Computed values

cyclopentadiene adsorbed on W(110)
functional: rev-vdW-DF2
ΔZPVE on adsorption: -0.03 eV
net Bader charge of the adsorbate: -1.02 e
ΔΦ_ads at an area of 1.14 nm² per adsorbate: -0.73 eV
upper end of the adsorbate's harmonic vibrational spectrum: 3051 cm^-1